DFT results

compound, symmetry, system, functional, calculated lowest direct band-gap energy E_dir [eV]
Sr2Pb2O3S, Fmm2, "+1.6% biaxial strain in the (001) plane, other dimensions held", HSE06@PBE, 1.226